DFT results

crystal  space group  case  functional  remark  result
hexagonal HfNbCSb  P6_3mc, No. 186  -  DFT-LDA  -  formation energy -0.68 eV/atom
orthorhombic V-Pd compound V5Pd  Cmmm, No. 65  uniaxial strain ε = -2.25% along [001]  MEAM (force field)  doubtful: it relaxed to a cell whose proportions differ from the given one's by over 8%  average volume per atom 14.1 Å^3/atom